Computed values

Q: What does r2SCAN give for orthorhombic KBaNiGa in #63?
A: The largest atomic moment is 0.06 μB, the magnetisation is 0.03 T and the size of the spin polarisation at Fermi level is 0.0 %.

Task: estimate the r2SCAN+rVV10 result for Cs3Mn2GeCl9 in P-3m1.
Answer: largest atomic moment 4.40 μB, magnetisation 0.00 T and lead of parallel spins over the best other order -31 meV per magnetic atom

Task: estimate the r2SCAN result for tetragonal Ba122 (BaFe2As2) in #139.
Answer: largest atomic moment 2.91 μB, magnetisation 0.00 T and lead of parallel spins over the best other order -279 meV per magnetic atom
Experiment gives it an ordered moment of 0.87 μB (for Fe).

Task: estimate the r2SCAN result for rhombohedral Ba2PtGa in #160.
Answer: largest atomic moment 0.06 μB, magnetisation 0.05 T and size of the spin polarisation at Fermi level 12 %